Computed values

Crystal; Symmetry; System; Theory; Remark; Specific surface energy [J m⁻²]; experiment
hexagonal Nb; P6_3/mmc, #194; (10-10) facet, 14.1 Å film; EAM (force field); -; 1.64; Nb (Im-3m): mean surface energy 2.21 J/m² (at melting point, in vacuum, zero creep)
monoclinic SrAu3Sn2; C2/m, #12; (100) facet, 8.3 Å film; DFT-PBEsol; -; 0.62; -
orthorhombic ordered Mg0.5Zn0.5S; Pnma, #62; (010) facet, 5.5 Å film; DFT-PBEsol; -; 0.77; -
hexagonal Hf4ZnAlN2; P-6m2, #187; (11-20) facet, 6.4 Å film; DFT-PBEsol; -; 2.14; -
trigonal NaIrS2; P-3m1, #164; (11-20) facet, 9.1 Å film; DFT (LDA); doubtful: it includes the strain energy of another functional's geometry; 1.35; -
trigonal SrRu2O6; P-31m, #162; (10-11) facet, 10.2 Å film; DFT-HSE06; doubtful: it includes the strain energy of another functional's geometry; 0.18; -
monoclinic GaI2; C2, #5; (100) facet, 16.5 Å film; DFT-PBEsol; -; 0.07; -
tetragonal Rh5Ni4; I4/mmm, #139; (101) facet, 13.2 Å film; HISS; doubtful: it includes the strain energy of another functional's geometry; 1.75; -